cubic InP [F-43m, cubic], Mg_In–V_P center
functional: DFT-HSE06
remark: at or just beyond a band edge in HSE06
charge-state transition level (0/-1) referenced to the VBM: 1.42 eV
charge-state transition level (0/-1) under the CBM: -0.07 eV

monoclinic AgZnPO4 [P21, monoclinic], C_O defect, crystallographic site 2a located at 0.33, 0.47, 0.16
functional: r2SCAN with HSE06 band edges
charge-state transition level (-1/-2) referenced to the VBM: 3.29 eV
charge-state transition level (-1/-2) under the CBM: 0.61 eV

orthorhombic Na2CuH3 [Cmce, orthorhombic], V_Na defect, Wyckoff position 8f (0, 0.05, 0.15), chemical potentials set by the host's decomposition products
functional: r2SCAN with HSE06 band edges
remark: further charges may be stable
ΔH_f (E_F = E_VBM + E_g/2): 0.56 eV

weberite-type Y3TaO7 [C2221, orthorhombic], Y_Ta defect, at the chemical potential limit most favorable to the defect
functional: r2SCAN with HSE06 band edges
ΔH_f (E_F = E_VBM + E_g/2): -0.20 eV